InAl2GaSe6 in Cm, sheet, 1 layer by PBE+D3 (remark: doubtful) → electron affinity 5.3 eV
triclinic ordered Ga0.5Al0.5As in P1, arsenic-site selenium (site 4 of 4), 1 out of 16 by r2SCAN → lattice constant a 4.050 Å, lattice constant b 6.935 Å, lattice constant c 6.943 Å, mean distance from the doped site to its 4 nearest neighbours 2.555 Å, change in volume per atom 0.877 %